monoclinic C2H7FeO8P (space group #14) by HSE → magnitude of the largest Fe magnetic moment within atomic spheres 3.49 Bohr magnetons
monoclinic Ca2CrO7V (space group #8) by HSE → magnitude of the largest Cr magnetic moment within atomic spheres 0.77 Bohr magnetons
trigonal Ca3Fe3O14SbSi2 (space group #150) by HSE → magnitude of the largest Fe magnetic moment within atomic spheres 3.88 Bohr magnetons, magnitude of the largest O magnetic moment within atomic spheres 0.15 Bohr magnetons
orthorhombic Fe2O8V3 (space group #36) by HSE → magnitude of the largest Fe magnetic moment within atomic spheres 3.98 Bohr magnetons, magnitude of the largest V magnetic moment within atomic spheres 1.36 Bohr magnetons, magnitude of the largest O magnetic moment within atomic spheres 0.13 Bohr magnetons
TlIn2UI6 (space group R3) by HSE → magnitude of the largest U magnetic moment within atomic spheres 2.86 Bohr magnetons
monoclinic Cl5FeLiTl (space group #15) by HSE → magnitude of the largest Fe magnetic moment within atomic spheres 3.93 Bohr magnetons, magnitude of the largest Cl magnetic moment within atomic spheres 0.15 Bohr magnetons
orthorhombic Cu2Nd2O5 (space group #55) by HSE (remark: 4f moments left out) → magnitude of the largest Cu magnetic moment within atomic spheres 0.68 Bohr magnetons
SrCoRuO5 (space group C2/c) by HSE → magnitude of the largest Co magnetic moment within atomic spheres 2.84 Bohr magnetons, magnitude of the largest Ru magnetic moment within atomic spheres 1.58 Bohr magnetons, magnitude of the largest O magnetic moment within atomic spheres 0.22 Bohr magnetons
trigonal AgCl9K3Mn2 (space group #164) by HSE → magnitude of the largest Mn magnetic moment within atomic spheres 4.28 Bohr magnetons, magnitude of the largest Ag magnetic moment within atomic spheres 0.18 Bohr magnetons
rhombohedral ClF2Ni (space group #166) by HSE → magnitude of the largest Ni magnetic moment within atomic spheres 1.75 Bohr magnetons, magnitude of the largest Cl magnetic moment within atomic spheres 0.96 Bohr magnetons, magnitude of the largest F magnetic moment within atomic spheres 0.10 Bohr magnetons
monoclinic IO6PbPd (space group #5) by HSE → magnitude of the largest Pd magnetic moment within atomic spheres 0.57 Bohr magnetons, magnitude of the largest O magnetic moment within atomic spheres 0.12 Bohr magnetons
trigonal F6NbRb2 (space group #164) by HSE → magnitude of the largest Nb magnetic moment within atomic spheres 0.49 Bohr magnetons
trigonal Cl8Cu2RbRh (space group #147) by HSE → magnitude of the largest Cu magnetic moment within atomic spheres 0.65 Bohr magnetons, magnitude of the largest Cl magnetic moment within atomic spheres 0.15 Bohr magnetons
rhombohedral Cl6GeMnNa2 (space group #146) by HSE → magnitude of the largest Mn magnetic moment within atomic spheres 4.47 Bohr magnetons
monoclinic CdCl5FeTl (space group #15) by HSE → magnitude of the largest Fe magnetic moment within atomic spheres 3.51 Bohr magnetons
monoclinic CaLaMnNbO6 (space group #7) by HSE → magnitude of the largest Mn magnetic moment within atomic spheres 4.21 Bohr magnetons
triclinic CuC5NH5Cl3 (space group #2) by HSE → magnitude of the largest Cu magnetic moment within atomic spheres 0.65 Bohr magnetons
orthorhombic CuF6Sr2 (space group #32) by HSE → magnitude of the largest Cu magnetic moment within atomic spheres 0.83 Bohr magnetons
monoclinic CaMoO5Si (space group #15) by HSE → magnitude of the largest Mo magnetic moment within atomic spheres 1.05 Bohr magnetons
monoclinic Ba3O6Sb (space group #14) by HSE → magnitude of the largest O magnetic moment within atomic spheres 0.25 Bohr magnetons
Rb2MoBr2F4 (space group I4/mmm) by HSE → magnitude of the largest Mo magnetic moment within atomic spheres 1.06 Bohr magnetons
orthorhombic Fe2Li4O5 (space group #65) by HSE → magnitude of the largest Fe magnetic moment within atomic spheres 3.96 Bohr magnetons
monoclinic AgCuF3 (space group #12) by HSE → magnitude of the largest Cu magnetic moment within atomic spheres 0.81 Bohr magnetons
trigonal AcCrO6U (space group #163) by HSE → magnitude of the largest Cr magnetic moment within atomic spheres 2.44 Bohr magnetons
trigonal FeIrNiO6 (space group #163) by HSE → magnitude of the largest Fe magnetic moment within atomic spheres 3.91 Bohr magnetons, magnitude of the largest Ni magnetic moment within atomic spheres 1.64 Bohr magnetons, magnitude of the largest Ir magnetic moment within atomic spheres 0.83 Bohr magnetons, magnitude of the largest O magnetic moment within atomic spheres 0.19 Bohr magnetons
Mn3Cr3Sb2O16 (space group Cm) by HSE → magnitude of the largest Mn magnetic moment within atomic spheres 2.71 Bohr magnetons, magnitude of the largest Cr magnetic moment within atomic spheres 2.41 Bohr magnetons, magnitude of the largest O magnetic moment within atomic spheres 0.25 Bohr magnetons
tetragonal CaF6FeTl2 (space group #139) by HSE → magnitude of the largest Fe magnetic moment within atomic spheres 3.46 Bohr magnetons
hexagonal Ba5F20Nb3O3 (space group #176) by HSE → magnitude of the largest F magnetic moment within atomic spheres 0.48 Bohr magnetons
monoclinic Ba2GdO6U (space group #12) by HSE → magnitude of the largest Gd magnetic moment within atomic spheres 6.86 Bohr magnetons, magnitude of the largest U magnetic moment within atomic spheres 0.88 Bohr magnetons
triclinic AgCoO4P (space group #2) by HSE → magnitude of the largest Co magnetic moment within atomic spheres 2.63 Bohr magnetons
rhombohedral Cl8CoNa6 (space group #166) by HSE → magnitude of the largest Co magnetic moment within atomic spheres 2.71 Bohr magnetons
monoclinic CrO6V2 (space group #12) by HSE → magnitude of the largest Cr magnetic moment within atomic spheres 2.55 Bohr magnetons, magnitude of the largest V magnetic moment within atomic spheres 0.44 Bohr magnetons